## Ru(0001) with one hcp-bound O atom per four top-layer Ru atoms (2×2 periodicity), C atom (in C8H13Pt; bonded to 3 H and C) of the adsorbed product of the step Pt(MeCp)Me3 → Pt(MeCp)Me2* + Me*, surface concentration Γ = 0.99 nm⁻²
r2SCAN ΔSCF on r2SCAN+rVV10 geometries results
remark: its lab check passed, but had no case like this; the product may have lower forms; the hole is probably overscreened in this small cell; a charge-transfer final state, so the main line may lie higher
binding energy Eb of the carbon 1s level with respect to the Fermi energy after calibration to one experimental line: 285.69 eV

## bare monoclinic-phase HfO₂ (-111) substrate, C atom (bonded to 3 H and N; one of 4 alike) of intact adsorbed SiMe2(NMe2)2, surface concentration Γ = 0.76 nm⁻²
HSE06 ΔSCF on r2SCAN+rVV10 geometries results
remark: its lab check passed, but had no case like this; at best metastable, as a reacted form is lower
C 1s core-electron binding energy (CEBE) from the adsorbate-free substrate's vacuum level on a scale anchored to one measured line: 291.09 eV

## α-cristobalite SiO2(101) with 4.9 single silanols per nm², C atom (in C8H21HfN2O; bonded to 2 H, N and C; one of 4 alike) of the adsorbed product of the step O-Hf(NEt2)3* + H2O → O-Hf(NEt2)2(OH)* + HNEt2 (earlier: Hf(NEt2)4 binds at O-H and loses NEt2 as HNEt2), coverage 0.61 per nm²
r2SCAN ΔSCF on r2SCAN+rVV10 geometries results
remark: its lab check passed, but had no case like this; the product may have lower forms
C 1s core-electron binding energy (CEBE) from the adsorbate-free substrate's vacuum level on a scale anchored to one measured line: 290.54 eV

## clean (110) surface of molybdenum, C atom (bonded to 3 C and Ru; C-C 1.41 to 1.50 Å, C-Ru 2.20 Å; one of 2 alike) of intact adsorbed (2,4-dimethylpentadienyl)(ethylcyclopentadienyl)ruthenium, surface concentration Γ = 0.89 nm⁻²
RPBE ΔSCF on r2SCAN+rVV10 geometries results
remark: its lab check passed, but had no case like this; partly dissociated, with a bond stretched by over 18%
binding energy Eb of the carbon 1s level with respect to the Fermi energy after calibration to one experimental line: 284.83 eV

## clean (111) surface of iridium, C atom (bonded to H and 2 C, and to 2 Ir of the surface; C-C 1.45 to 1.48 Å, C-surface Ir 2.14 to 2.34 Å) of intact adsorbed CoCp2, surface concentration Γ = 0.98 nm⁻²
r2SCAN ΔSCF on r2SCAN+rVV10 geometries results
remark: its lab check passed, but had no case like this; partly dissociated, with a bond stretched by over 18%
binding energy Eb of the carbon 1s level with respect to the Fermi energy after calibration to one experimental line: 284.75 eV

## bare InP(110), C atom (bonded to H and 2 C) of intact adsorbed acetylacetone (enol), coverage 0.68 per nm²
r2SCAN ΔSCF on r2SCAN+rVV10 geometries results
remark: its lab check passed, but had no case like this; less sure, as electrons probably drifted into a level that the hole pulls down
C 1s core-electron binding energy (CEBE) from the adsorbate-free substrate's vacuum level on a scale anchored to one measured line: 289.92 eV

## Si(100)-(2×1) with every dimer capped by one OH and one H, the OH groups aligned on one side of the row, C atom (in C6H16HfN2; bonded to 3 H and N; one of 2 alike) of the adsorbed product of the step O-H* + O-Hf(NEtMe)3* → (O)2Hf(NEtMe)2* + HNEtMe (earlier: Hf(NEtMe)4 binds at O-H and loses NEtMe as HNEtMe), surface concentration Γ = 0.85 nm⁻²
PBEsol ΔSCF on r2SCAN+rVV10 geometries results
remark: its lab check passed, but had no case like this; the product may have lower forms
C 1s core-electron binding energy (CEBE) from the adsorbate-free substrate's vacuum level on a scale anchored to one measured line: 290.26 eV

## clean (0001) face of Al₂O₃ in the alpha phase, C atom (in CH3Al; bonded to 3 H and Al) of reacted AlHMe2 (split into CH3Al (on O), H (on Al) and CH3 (on Al)), surface concentration Γ = 0.73 nm⁻²
r2SCAN ΔSCF on r2SCAN+rVV10 geometries results
remark: its lab check passed, but had no case like this; other products may be lower
C 1s core-electron binding energy (CEBE) from the adsorbate-free substrate's vacuum level on a scale anchored to one measured line: 288.08 eV

## gaseous tricarbonyl(2,3-dimethylbutadiene)ruthenium (Ru(dmbd)(CO)3), C atom (bonded to 3 C and Ru; one of 2 alike), free molecule
r2SCAN ΔSCF on r2SCAN+rVV10 geometries results
remark: its lab check passed, but lacked some of these elements
C 1s BE (vs. E_vac, one-point calibration to experiment): 291.02 eV
EB(C 1s) − EB(C 1s of C bonded to 4 H in gas-phase CH₄): 0.18 eV
C 1s XPS shift due to initial-state effects, relative to C with 4 bonded H neighbors in CH₄ vapor: 2.00 eV
core-hole screening part of the C 1s CLS relative to C coordinated to 4 H in an isolated CH₄ molecule: -1.82 eV

## gaseous triphenylbismuth (BiPh3), C atom (bonded to 2 C and Bi; one of 3 alike), free molecule
PBEsol ΔSCF on r2SCAN+rVV10 geometries results
remark: its lab check passed, but lacked some of these elements
C 1s BE (vs. E_vac, one-point calibration to experiment): 289.44 eV
EB(C 1s) − EB(C 1s of C bonded to 4 H in gas-phase CH₄): -1.40 eV

## gaseous pyridine, C atom (bonded to H and 2 C; the higher in binding energy of 2 such), free molecule
r2SCAN ΔSCF on r2SCAN+rVV10 geometries results
C 1s BE (vs. E_vac, one-point calibration to experiment): 291.01 eV
EB(C 1s) − EB(C 1s of C bonded to 4 H in gas-phase CH₄): 0.17 eV
C 1s XPS shift due to initial-state effects, relative to C with 4 bonded H neighbors in CH₄ vapor: 1.33 eV
core-hole screening part of the C 1s CLS relative to C coordinated to 4 H in an isolated CH₄ molecule: -1.16 eV

## bare CoSi2(111), ending in a Si-Co-Si trilayer, C atom (bonded to F, and to 3 Si of the surface) of intact adsorbed CF, coverage 0.91 per nm²
PBEsol ΔSCF on r2SCAN+rVV10 geometries results
remark: its lab check passed, but had no case like this; at best metastable, as a reacted form is lower; a bond of the surface opens
binding energy Eb of the carbon 1s level with respect to the Fermi energy after calibration to one experimental line: 284.86 eV

## (100)-oriented Si₀.₅Ge₀.₅ in the 2×1 dimer reconstruction with one chemisorbed H at every dimer atom, C atom (in C5H9O2; bonded to 3 H and C; one of 2 alike) of reacted acetylacetone (enol) (turned into C5H9O2 (with H from the slab, on Si)), surface concentration Γ = 0.82 nm⁻²
HSE06 ΔSCF on r2SCAN+rVV10 geometries results
remark: one random arrangement of the alloy; other products may be lower
C 1s core-electron binding energy (CEBE) from the adsorbate-free substrate's vacuum level on a scale anchored to one measured line: 289.23 eV

## gaseous di-sec-butylamine (HNsBu2), C atom (bonded to H, N and 2 C; one of 2 alike), free molecule
PBEsol ΔSCF on r2SCAN+rVV10 geometries results
C 1s BE (vs. E_vac, one-point calibration to experiment): 291.06 eV
EB(C 1s) − EB(C 1s of C bonded to 4 H in gas-phase CH₄): 0.23 eV

## OH-terminated amorphous InGaZnO₄ (6.9 OH nm⁻²), C atom (in CH4AlO; bonded to 3 H and Al) of the adsorbed product of the step O-AlMe2* + H2O → O-AlMe(OH)* + CH4 (earlier: AlMe3 monomer binds at O-H and loses Me as CH4), surface concentration Γ = 0.86 nm⁻²
PBEsol ΔSCF on r2SCAN+rVV10 geometries results
remark: its lab check passed, but had no case like this; one small patch, and a learned potential made the glass; the surface is metastable, as it has a lower form; the product may have lower forms
C 1s core-electron binding energy (CEBE) from the adsorbate-free substrate's vacuum level on a scale anchored to one measured line: 287.90 eV

## clean (110)-oriented RuAl surface, C atom (bonded to H and 2 C, and to Ru of the surface) of intact adsorbed NiCp2, surface concentration Γ = 1.00 nm⁻²
PBEsol ΔSCF on r2SCAN+rVV10 geometries results
remark: its lab check passed, but had no case like this; partly dissociated, with a bond stretched by over 18%
binding energy Eb of the carbon 1s level with respect to the Fermi energy after calibration to one experimental line: 284.08 eV